DFT results

According to r2SCAN meta-GGA, Re$_{5}$Os$_{8}$Cu (space group P$\bar{6}$m2) has a formation enthalpy of -0.02 eV/atom.

According to r2SCAN meta-GGA, ordered spinel lithium pentaferrite has a formation enthalpy of -1.77 eV/atom.

At the r²SCAN+rVV10 level, Pb$_{2}$GeTeSe$_{2}$ (space group P3m1) shows a formation enthalpy of -0.43 eV/atom.

At the DFT (PBEsol) level, Rb2NiZn6 (space group P321) shows a formation enthalpy of -0.06 eV/atom.

According to r2SCAN meta-GGA, C15 CaAl2 (space group Fd-3m) has a formation enthalpy of -0.36 eV/atom. In the lab, it shows a formation enthalpy of -100 kJ/mol.

At the r²SCAN+rVV10 level, La(CO$_{3}$)(NO$_{3}$) (space group P$\bar{6}$m2) shows a formation enthalpy of -1.78 eV/atom.

According to r²SCAN+rVV10, Sc₂NaPS₂ (space group No. 164) has a formation enthalpy of -1.92 eV/atom.

At the r2SCAN meta-GGA level, Ca$_{4}$LaBi$_{3}$O (space group P4/mmm) shows a formation enthalpy of -1.63 eV/atom.